SiI3F (space group Pnma, no. 62), under 4.5 GPa pressure
functional: HSE06+D3(BJ)
computed bandgap: 3.7 eV

MoWO6 (space group P4mm)
functional: AM05
remark: doubtful: the gap is so narrow that the bands may be crossed or inverted
computed bandgap: 0.1 eV

Sn2BiSbSe2S3 (space group Cm)
functional: DFT-LDA
formation energy per atom: -0.4 eV atom⁻¹

LiAlO2 (space group I-42d, no. 122), I-42d ordering
functional: MS2
computed bandgap: 5.5 eV

NaBa2Fe2N3 (space group C2/c, no. 15)
functional: MACE-MPA-0 (machine-learned potential)
G_VRH: 22.30 GPa
VRH Young's modulus: 58.38 GPa
ν_VRH: 0.309
longitudinal sound velocity vl (polycrystalline): 3.966 km s⁻¹
polycrystalline transverse sound velocity: 2.084 km s⁻¹
Debye temperature from elastic constants: 263.6 K

Sr2FeIr4Ge3 (space group P-4m2, no. 115), +1.5% [110] uniaxial strain, lateral dimensions fixed
functional: DFT (PBEsol)
⟨dNN⟩: 2.637 Å
shortest Fe–X distance (X in the first shell): 2.489 Å
maximum first-shell bond length around iron: 2.489 Å

Rb2I3BrF2 (space group I4mm)
functional: DFT (PBEsol)
formation energy per atom: -1.5 eV atom⁻¹

BaSr3O3 (space group Ima2, no. 46)
functional: r2SCAN meta-GGA
atomic volume: 28 Å³/atom

Y2InGa (space group P4/mmm, no. 123)
functional: r2SCAN meta-GGA
computed bandgap: 0.0 eV

VSn4Te10 (space group P-3m1), -3% uniaxial strain along [11-20]
functional: TASK
N(E) within ~0.4 eV of EF: 0.554 states/eV per atom
spin polarization ratio near the Fermi energy: 17.03 %
maximum atom-resolved spin moment: 2.413 Bohr magnetons

FeGa3 (space group P42/mnm, no. 136), +6.75% [100]/[001] shear strain
functional: HSE06 hybrid DFT
computed Eg (direct): 1.420 eV

C3H20N4S10 (space group Fmm2, no. 42)
functional: r²SCAN+D3(BJ)
remark: doubtful
reciprocal of the direction-averaged inverse hole effective mass: 4.372 m₀

C2N4O4S3 (space group C2/c, no. 15), under 4.5 GPa pressure
functional: HSE06+D3(BJ)
computed Eg (direct): 2.417 eV
reciprocal of the direction-averaged inverse hole effective mass: 1.747 m₀

Mn2Pd3Al (space group P4mm), spins ferromagnetic
functional: r2SCAN meta-GGA
N(E) within ~0.4 eV of EF: 0.433 states/eV per atom
spin polarization ratio near the Fermi energy: -30.62 %
maximum atom-resolved spin moment: 4.030 Bohr magnetons

In5Ga2BN8 (space group P3m1)
functional: DFT (PBEsol)
atomic volume: 13 Å³/atom

Ge2Bi2S5, two-dimensional crystal, using the Ge2Bi2Se5 cell parameters
functional: DFT (PBEsol)
remark: doubtful: the gap is so narrow that the bands may be inverted
reciprocal of the direction-averaged inverse hole effective mass: 0.737 m₀